DFT results

crystal; space group; theory; calculated minimum vertical band gap [eV]
trigonal Sn3S2Se4; P3m1, trigonal; HSE06@PBE; 1.654